Calculated properties

According to r2SCAN+rVV10, the reaction CH2* → CH* + H* (decomposition of an adsorbed fragment; the group's H moves to a surface Si atom that is two bonds from its site) bridging the two atoms of one dimer (Si and Si) on otherwise clean Si0.5Ge0.5(001)-2×1, strained to the lattice of Si (−2.0%) (2.36 nm² cell) (remark: this method missed its lab check on barriers; one random arrangement of the alloy) has a reaction barrier of 2.31 eV and a reverse reaction barrier of 1.91 eV.